Calculated properties

| Compound | Space group | Method | Remark | Bulk modulus divided by modulus of rigidity | Longitudinal elastic wave velocity (v_l) [km s⁻¹] | Shear sound velocity [km s⁻¹] | Average elastic wave velocity v_m [km s⁻¹] | θ_D [K] | κ_ph,min [W/(m K)] |
|---|---|---|---|---|---|---|---|---|---|
| Sn3PtSr | I4mm | r²SCAN | metallic, and in good metals electrons carry most of the heat | 3.15 | 3.52 | 1.66 | 1.87 | 187 | 0.43 |
| Ga4ScY | Immm | r²SCAN | metallic, and in good metals electrons carry most of the heat | 1.44 | 5.23 | 3.14 | 3.47 | 383 | 0.88 |
| HoK3Si2O7 | P6_3/mcm | r²SCAN | - | 1.88 | 6.69 | 3.73 | 4.16 | 498 | 1.3 |
| FeNbAs | F-43m | r²SCAN | - | 1.92 | 6.47 | 3.59 | 4.00 | 481 | 1.2 |
| Zn3PdSr2 | Pmm2 | r²SCAN | metallic, and in good metals electrons carry most of the heat | 2.54 | 3.55 | 1.81 | 2.02 | 207 | 0.47 |
| CaNiGeN | P4/nmm | r²SCAN | metallic, and in good metals electrons carry most of the heat | 2.13 | 6.01 | 3.23 | 3.61 | 438 | 1.2 |
| NbSc2MgN4 | P2/m | r²SCAN | metallic, and in good metals electrons carry most of the heat | 1.31 | 9.51 | 5.85 | 6.46 | 869 | 2.4 |
| Nb2TeSe8 | I422 | r²SCAN+rVV10 | metallic, and in good metals electrons carry most of the heat | 3.27 | 2.72 | 1.27 | 1.43 | 143 | 0.33 |
| C8H7NO3S | P21/m | r²SCAN+rVV10 | - | 2.37 | 3.25 | 1.69 | 1.89 | 260 | 0.79 |
| LaNi3Pd2 | P6/mmm | r²SCAN | metallic, and in good metals electrons carry most of the heat | 2.59 | 4.76 | 2.40 | 2.70 | 319 | 0.84 |
| CrCoO3 | R-3 | r²SCAN+U | - | 1.69 | 8.47 | 4.87 | 5.41 | 771 | 2.3 |
| schaurteite (Ca3Ge(SO4)2(OH)6·3H2O) | - | r²SCAN | - | 1.81 | 6.09 | 3.44 | 3.82 | 535 | 1.6 |
| BiLaS | I4/mmm | r²SCAN+rVV10 | metallic, and in good metals electrons carry most of the heat | 1.63 | 4.04 | 2.34 | 2.60 | 256 | 0.53 |
| Pt3Sr4P | Pmm2 | r²SCAN | metallic, and in good metals electrons carry most of the heat | 1.97 | 3.38 | 1.86 | 2.07 | 206 | 0.44 |
| FeTi2P3O12 | R-3c | r²SCAN+U | - | 2.27 | 8.37 | 4.41 | 4.93 | 636 | 1.8 |
| Bi4Ba3 | Fdd2 | r²SCAN+rVV10 | - | 2.27 | 2.48 | 1.31 | 1.46 | 126 | 0.24 |
| HgEuGeSe4 | Ama2 | r²SCAN+rVV10 | - | 1.91 | 3.15 | 1.75 | 1.95 | 194 | 0.41 |
| Ir2RhNi | I-4m2 | r²SCAN | metallic, and in good metals electrons carry most of the heat | 1.87 | 5.51 | 3.08 | 3.43 | 431 | 1.2 |
| AgBaP | P6_3/mmc | r²SCAN+rVV10 | - | 1.57 | 4.28 | 2.51 | 2.78 | 281 | 0.59 |
| Y6RhSn2 | P-62m | r²SCAN | metallic, and in good metals electrons carry most of the heat | 2.89 | 4.00 | 1.95 | 2.19 | 215 | 0.48 |
| In2CuMg6 | P-62m | r²SCAN | metallic, and in good metals electrons carry most of the heat | 2.01 | 4.60 | 2.51 | 2.80 | 303 | 0.70 |
| Zn2Pt4MgGe | P4/mmm | r²SCAN | metallic, and in good metals electrons carry most of the heat | 2.79 | 4.30 | 2.12 | 2.38 | 289 | 0.79 |
| Mn4CsO8 | C2/m | r²SCAN+U | - | 1.98 | 4.87 | 2.68 | 2.99 | 351 | 0.89 |
| Sn4AgRh2 | R-3m | r²SCAN | metallic, and in good metals electrons carry most of the heat | 2.95 | 4.00 | 1.93 | 2.17 | 234 | 0.57 |